Simulation summary

Q: What does r²SCAN give for Ba2NH (space group #166)?
A: The density is 5.01 g/cm³, the energy above competing phases is 13 meV/atom and the cohesive energy is 3.47 eV/atom.

Q: What does r²SCAN give for Ca2AuN (space group #63)?
A: The density is 6.14 g/cm³, the energy above competing phases is -35 meV/atom and the states at Fermi level is 0.08 per eV per atom.

Q: What does r2SCAN+U give for Li3Ni5FeO9 (space group Imm2)?
A: The density is 5.45 g/cm³, the energy above competing phases is 23 meV/atom and the states at Fermi level is 0.25 per eV per atom.

Task: estimate the r2SCAN+rVV10 result for KZn2Sb2 (space group #139).
Answer: density 5.08 g/cm³, cohesive energy 2.29 eV/atom and states at Fermi level 0.20 per eV per atom

Q: What does r2SCAN+U give for LiYMo2O8 (space group I-4)?
A: The density is 4.73 g/cm³ and the energy above competing phases is -2 meV/atom.
Experimentally, LiYMo2O8 (scheelite, I41/a) has a density of 4.67 g/cm³ (single crystal).

Task: estimate the r²SCAN result for ScZr2N3 (space group #139).
Answer: density 6.31 g/cm³, cohesive energy 7.01 eV/atom and states at Fermi level 0.24 per eV per atom

Q: What does r²SCAN give for SrPdP (space group #194)?
A: The density is 5.64 g/cm³ and the states at Fermi level is 0.45 per eV per atom.

Task: estimate the vdW-DF3-opt2 result for Ta2Se3S3 (space group #6).
Answer: density 7.37 g/cm³, energy above competing phases 31 meV/atom and states at Fermi level 0.26 per eV per atom

Task: estimate the PBE result for Re2AlSi2 (space group #139).
Answer: density 11.13 g/cm³, energy above competing phases 32 meV/atom, cohesive energy 6.02 eV/atom and states at Fermi level 0.59 per eV per atom

Task: estimate the r²SCAN result for CuGaGe2P4 (space group P-42c).
Answer: density 4.32 g/cm³, energy above competing phases -8 meV/atom and cohesive energy 3.75 eV/atom

Q: What does r²SCAN give for MoTc3Al2B4 (space group #38)?
A: The density is 7.78 g/cm³, the cohesive energy is 6.16 eV/atom and the states at Fermi level is 0.288 per eV per atom.

Q: What does r2SCAN+rVV10 give for K3In5Se8 (space group #89)?
A: The density is 4.96 g/cm³, the energy above competing phases is 26 meV/atom and the cohesive energy is 3.32 eV/atom.

Q: What does r²SCAN give for YRhB2 (space group Pnma)?
A: The density is 7.06 g/cm³, the energy above competing phases is -32 meV/atom, the cohesive energy is 6.26 eV/atom and the states at Fermi level is 0.09 per eV per atom.

Task: estimate the r²SCAN result for Li2ZrTeO6 (space group #146).
Answer: density 5.10 g/cm³ and energy above competing phases -2 meV/atom

Task: estimate the r²SCAN result for Sn3Sb2Te3 (space group #123).
Answer: density 6.51 g/cm³, energy above competing phases 54 meV/atom, cohesive energy 2.85 eV/atom and states at Fermi level 0.09 per eV per atom

Q: What does PBE give for LiBH4 (space group #156)?
A: The density is 0.46 g/cm³, the energy above competing phases is 46 meV/atom and the cohesive energy is 3.11 eV/atom.
Experimentally, LiBH4 (orthorhombic, Pnma) has a density of 0.66 g/cm³.

Task: estimate the r²SCAN result for Zr2MoPd (space group #225).
Answer: density 8.70 g/cm³, energy above competing phases 66 meV/atom and states at Fermi level 0.40 per eV per atom

Q: What does PBE give for BaCaOsH6 (space group #216)?
A: The density is 5.38 g/cm³, the energy above competing phases is 47 meV/atom and the cohesive energy is 3.39 eV/atom.

Q: What does PBEsol give for PdCu4Al2 (space group R-3m)?
A: The density is 7.82 g/cm³ and the states at Fermi level is 0.31 per eV per atom.

Q: What does r²SCAN give for Ba2Pd3Pt (space group #166)?
A: The density is 10.21 g/cm³, the cohesive energy is 4.39 eV/atom and the states at Fermi level is 0.162 per eV per atom.

Task: estimate the vdW-DF-cx result for TlF (space group #129).
Answer: density 8.86 g/cm³ and energy above competing phases -196 meV/atom
Experimentally, TlF (Pbcm) has a density of 8.23 g/cm³ (277 K).

Q: What does r2SCAN+rVV10 give for Na4SrSb2 (space group R-3m)?
A: The density is 3.41 g/cm³, the energy above competing phases is 29 meV/atom and the cohesive energy is 2.46 eV/atom.

Task: estimate the r²SCAN result for TiSn (space group #191).
Answer: density 6.10 g/cm³, cohesive energy 4.27 eV/atom and states at Fermi level 0.43 per eV per atom

Q: What does r²SCAN give for RbLiS (space group #129)?
A: The density is 2.92 g/cm³ and the energy above competing phases is -28 meV/atom.